Calculated properties

Calculations on Ge1 La8 S3 Se4 (space group R-3m) with PBEsol+D3(BJ) (remark: doubtful: it includes the strain energy of another functional's geometry) yield an energy of formation of -2.00 eV per atom.
Calculations on Mo2 S10 W3 (space group Cm) with r2SCAN+D3(BJ)-ATM (remark: doubtful: it includes the strain energy of another functional's geometry) yield an energy of formation of -1.02 eV per atom.
With r2SCAN, we obtain for Au3 Bi2 Sb1 Sn3 (space group P1) an energy of formation of 0.02 eV per atom.
With optB86b-vdW, we obtain for Ta3IrRu3Al (space group I4mm) (remark: doubtful: it includes the strain energy of another functional's geometry) an energy of formation of -0.49 eV per atom.
With rVV10, we obtain for Co3 Ni1 S4 Se4 (space group C2/m) an energy of formation of -0.36 eV per atom.
Calculations on Bi1 Ga2 O8 Sb1 (space group Cmmm) with N12 (remark: doubtful: it includes the strain energy of another functional's geometry) yield an energy of formation of -1.46 eV per atom.
Calculations on NbNiSi (space group Pnma) with vdW-DF-cx (remark: doubtful: it includes the strain energy of another functional's geometry) yield an energy of formation of -0.74 eV per atom.
With PBEsol, we obtain for Ag4 Au5 Cu1 (space group P2/m) an energy of formation of -0.05 eV per atom.
Calculations on La1 O1 Se2 Te1 (space group P4/nmm) with r2SCAN yield an energy of formation of -1.76 eV per atom.
Measurements on Pu1 Rh3 (Pm-3m) find a formation enthalpy of -198 kJ/mol (298 K, Knudsen effusion mass spectrometry). Calculations on Pu1 Rh3 (space group Pm-3m) with PET-OMat-S (machine-learned potential) yield an energy of formation of -0.40 eV per atom.
With PBEsol, we obtain for TiTa2Ru4Al (space group P4/mmm) an energy of formation of -0.60 eV per atom.
Calculations on Bi2 Ga1 Hf6 (space group P-62m) with PET-OMAD-S (machine-learned potential) yield an energy of formation of -0.31 eV per atom.
With r2SCAN, we obtain for Ca2Mg10AlIn2Ga (space group C2) an energy of formation of -0.16 eV per atom.
With PBEsol, we obtain for Al1 C4 Nb2 Ti1 (space group C2/m) an energy of formation of -0.45 eV per atom.
With LDA, we obtain for Al2 C1 Mo3 (space group P4132) (remark: doubtful: it includes the strain energy of another functional's geometry) an energy of formation of -0.20 eV per atom.
With LDA, we obtain for Co3 Ni2 Pd1 (space group P4/mmm) (remark: doubtful: it includes the strain energy of another functional's geometry) an energy of formation of 0.11 eV per atom.
Calculations on Fe4 Ni3 Pt3 V2 (space group I4/mmm) with optPBE-vdW (remark: doubtful: it includes the strain energy of another functional's geometry) yield an energy of formation of -0.21 eV per atom.
Calculations on Ru1 Sc2 Zn2 (space group I4/mmm) with BEEF-vdW (remark: doubtful: it includes the strain energy of another functional's geometry) yield an energy of formation of -0.43 eV per atom.
Calculations on Nb2 S11 Se1 Ta2 (space group Pm) with rev-vdW-DF2 yield an energy of formation of -0.97 eV per atom.
With r2SCAN+rVV10, we obtain for N3 Sc4 Zn1 (space group P63/mmc) (remark: doubtful: it includes the strain energy of another functional's geometry) an energy of formation of -1.74 eV per atom.
Calculations on WMo9 (space group P4/mmm) with r2SCAN+SOC (remark: doubtful: it includes the strain energy of another functional's geometry) yield an energy of formation of 0.00 eV per atom.
With LDA, we obtain for Ga1 K1 Te2 (space group I-42d) an energy of formation of -0.66 eV per atom.
Calculations on Cd4 S1 Se2 Te1 (space group Amm2) with r2SCAN yield an energy of formation of -0.69 eV per atom.
With r2SCAN, we obtain for cesium hexafluoroscandate (Cs3ScF6) (space group Fm-3m) an energy of formation of -3.54 eV per atom.
Calculations on Co2 Ge4 Ti1 Zr2 (space group Cm) with HSE06 (remark: doubtful: it includes the strain energy of another functional's geometry) yield an energy of formation of -0.51 eV per atom.
Calculations on orthorhombic lanthanum indate (space group Pnma) with SevenNet-0 (machine-learned potential) yield an energy of formation of -2.55 eV per atom.
Calculations on Fe4 Mg1 Mn2 N2 Zn1 (space group I4/mmm) with r2SCAN yield an energy of formation of -0.14 eV per atom.
With r2SCAN, we obtain for Ti1 W3 (space group Fm-3m) an energy of formation of -0.05 eV per atom.
With vdW-DF3-opt2, we obtain for Al4 In1 Rh5 (space group P4/mmm) (remark: doubtful: it includes the strain energy of another functional's geometry) an energy of formation of -0.94 eV per atom.
With HSE06, we obtain for In1 La4 Zn2 (space group R-3m) (remark: doubtful: it includes the strain energy of another functional's geometry) an energy of formation of -0.30 eV per atom.
With LDA, we obtain for Mn1 Nb2 Pd1 (space group P4/mmm) (remark: doubtful: it includes the strain energy of another functional's geometry) an energy of formation of -0.15 eV per atom.
With r2SCAN, we obtain for Y2RhSi2 (space group P4/mbm) an energy of formation of -0.99 eV per atom.